rVV10 run on In3Te4 (R-3m) finished: density of states within about 0.2 eV of the Fermi energy = 0.266 states/eV per atom
PBEsol run on Fe3PtCo4 (P4/mmm) finished: density of states within about 0.2 eV of the Fermi energy = 0.741 states/eV per atom, spin polarization near EF = -58.62 %, highest spin magnetic moment among all atomic sites = 2.744 μ_B
MS1 run on Zn2PbSe4 (I-42m) finished: hole conductivity effective mass (directional harmonic mean) = 0.225 mₑ
rev-vdW-DF2 run on TiBr2I2 (Cmmm), under +3.6% shear between [001] and [100] finished: calculated direct band gap = 0.202 eV